Simulation summary

* PtO2, two-dimensional (2D) nanosheet, untwisted bilayer, O over a subsurface O site of the other layer: HSE06@PBE computed VBM–CBM gap 3.00 eV
* Ag2TaNbO6 (R-3), 1 + 1 superlattice: MACE-MPA-0 (machine-learned potential) elastic-constant Debye temperature T_D 430.4 K
* VTeSe, two-dimensional (2D) nanosheet: DFT (PBE) magnetic moment per atom 0.32 Bohr magnetons per atom
* Hf2ZrCBN (Pc), 2/2 SL: DFT (PBEsol) density of states N(E) averaged over approximately E_F ± 0.4 eV 0.208 states/eV per atom
* Cd3HgSeSTe2 (P3m1), 1/1 SL: r2SCAN meta-GGA computed VBM–CBM gap 0.15 eV
* LaLuGeI2, two-dimensional (2D) nanosheet, bilayer, 0° twist, I atop I: HSE06 hybrid DFT (remark: doubtful: the run may have ended in a false, metastable or unconverged electronic or spin state) ionization energy 4.24 eV
* BaSrHfSnO6 (R-3m), 2 + 2 superlattice: SevenNet-0 (machine-learned potential) volume per atom 14.4 Å³ per atom
* Fe2CoNiB4 (Pm), 1/1 SL: DFT (PBE) magnetic moment per atom 0.17 Bohr magnetons per atom
* FeMoCo3Pt3 (Pmm2), 2/2 SL: DFT (PBE) crystallographic density D_x 14.14 g/cc, average nearest-neighbor distance 2.609 angstrom, unit-cell edge length a 3.760 angstrom, unit-cell edge length b 3.779 angstrom, cell length c 15.11 angstrom, average distance from Fe to its 12 nearest neighbors 2.665 angstrom
* PdIrCo2Si4 (Pm), 1/1 SL: PET-OMat-S (machine-learned potential) Hill-averaged shear modulus G_H 80.85 GPa, isotropic Young's modulus in the Voigt–Reuss–Hill (VRH) scheme 210.4 GPa, highest Gamma-point phonon wavenumber of the calculated cell 418.0 cm-1, ν_VRH 0.301, longitudinal wave velocity of the polycrystalline aggregate 5.842 km s⁻¹, polycrystalline shear wave velocity 3.115 km s⁻¹
* GdScO3 (P3m1), 1/1 SL: MACE-MPA-0 (machine-learned potential) highest Gamma-point phonon wavenumber of the calculated cell 532.3 cm-1
* KInOSe (Pmm2): PBE+D3 computed VBM–CBM gap 0.00 eV